Simulation summary

| Crystal | Space group | Method | Result |
|---|---|---|---|
| HfNb₂Re₃ intermetallic | P4/mmm | DFT-r2SCAN | E_form -0.38 eV per atom |
| C₁₂H₁₂CuN₄O₄ | C2/c | r2SCAN+rVV10 | electron effective mass for density of states calculations 6.5 m0; effective density of states in the conduction band at 300 K 4.2e+20 per cm³; energy separation to the next conduction band of the same spin 0.00 eV; spin splitting between the conduction band edges 1.32 eV; effective mass of holes 4.2 m0; hole density-of-states effective mass 4.9 m0 |
| TlSr₃NiO₆ (thallium strontium nickel oxide) | C2/c | r2SCAN+U | atomic volume 13.9 Å³/atom |
| C₁₃H₈N₂O₅ | Fdd2 | r2SCAN+rVV10 | calculated bandgap 2.40 eV |
| La2AuGa4Al3 | P-4m2 | DFT-r2SCAN | EFG tensor eigenvalue V_zz for La 2.88 ×10²¹ V/m²; asymmetry parameter of the electric field gradient at La 0.47; La NQCC (absolute value) 14.3 MHz; max. NQR freq. (La) 3.00 MHz |
| Zr₃Tc₂Cu intermetallic | P4/mmm | DFT-r2SCAN | unscreened plasma energy of the conduction electrons 5.03 eV; minimum unscreened plasma energy over polarizations 4.79 eV; lowest plasmon energy 12.45 eV; absorptance averaged over the solar spectrum in the opaque limit 44 %; T_vis of a 10 nm film 19 %; width of the photon-energy range with hyperbolic dispersion 0.00 eV |
| Fe₂PtCu intermetallic | P4/mmm | DFT-r2SCAN | mean Bader basin volume V_Bader of Fe 10.8 Å³; mean Bader basin volume V_Bader of Pt 18.6 Å³; mean Bader basin volume V_Bader of Cu 11.2 Å³ |
| Sc₃CuO (scandium copper oxide) | Cmcm | DFT-r2SCAN | elastic constant C11 194 GPa; elastic constant C12 71.2 GPa; elastic constant C13 68.9 GPa; elastic constant C22 161 GPa; elastic constant C23 74.1 GPa; elastic constant C33 181 GPa |
| Sc5CAs2 | Pbam | DFT-r2SCAN | lightness in the CIE L*a*b* color space 62; a* 7; CIELAB b* (+ yellow, − blue) -10; CIE 1976 a,b chroma 12 |
| C₁₄H₁₄ClNO₄ | Cc | r2SCAN+rVV10 | EFG tensor eigenvalue V_zz for N -7.48 ×10²¹ V/m²; asymmetry parameter of the electric field gradient at N 0.47; N NQCC (absolute value) 3.70 MHz; max. NQR freq. (N) 3.21 MHz; EFG tensor eigenvalue V_zz for Cl 34.3 ×10²¹ V/m²; asymmetry parameter of the electric field gradient at Cl 0.14 |
| Ba2Zn3InAl4 | P-4m2 | DFT-r2SCAN | average QTAIM charge of Ba 1.16 e; average QTAIM charge of Zn -0.90 e; average QTAIM charge of In -0.81 e; average QTAIM charge of Al 0.30 e |
| K | Im-3m | DFT-r2SCAN | mean Bader basin volume V_Bader of K 65.2 Å³ |
| Ba₂InSi (barium indium silicide) | Amm2 | DFT-r2SCAN | E_form -0.51 eV per atom |
| CrIrTe (chromium iridium telluride) | Cmcm | r2SCAN+rVV10 | atomic volume 20.6 Å³/atom |
| V2FeCo9 | P4/mmm | DFT-r2SCAN | atomic volume 11.0 Å³/atom |
| MnAlF₅ (manganese aluminum fluoride) | Immm | r2SCAN+U | E_form -3.47 eV per atom |
| HfMnGe (hafnium manganese germanide) | I4/mmm | DFT-r2SCAN | N(E_F) with SOC 0.63 per eV per atom |
| YW₄O₁₂ (yttrium tungsten oxide) | Fmmm | r2SCAN+U | atomic volume 12.9 Å³/atom |
| AgP₄N₇ | Pmn2₁ | DFT-r2SCAN | average QTAIM charge of Ag 0.70 e; average QTAIM charge of P 3.63 e; average QTAIM charge of N -2.18 e |
| PdAu₂Zn₆ intermetallic | C2/m | DFT-r2SCAN | reflectance at 450 nm 66 %; reflectance at 550 nm 69 %; reflectance at 633 nm 69 %; reflectance at 650 nm 69 % |
| Ca₂Zn₁₅Ga₂ intermetallic | R3̄m | DFT-r2SCAN | unscreened plasma energy of the conduction electrons 4.58 eV; lowest plasmon energy 12.04 eV; plasmonic figure of merit −ε′/ε″ at 633 nm 0.26; absorptance averaged over the solar spectrum in the opaque limit 28 %; T_vis of a 10 nm film 10 %; width of the photon-energy range with hyperbolic dispersion 0.00 eV |
| HfNi5Ge | P4/mmm | DFT-r2SCAN | E_form -0.34 eV per atom |
| MnRhS₄ (manganese rhodium sulfide) | P2₁/c | DFT-r2SCAN | electronic DOS at the Fermi energy 0.015 per eV per atom |
| RaPb₂As₂ (radium lead arsenide) | R3̄m | r2SCAN+rVV10 | electron occupation of the 6s subshell per lead atom 1.8; Pb 6s-band center vs. VBM (occupied states) -8.18 eV; electron occupation of the 6p subshell per lead atom 2.0; electron occupation of the 4s subshell per arsenic atom 1.7; As 4s-band center vs. VBM (occupied states) -10.39 eV; electron occupation of the 4p subshell per arsenic atom 4.1 |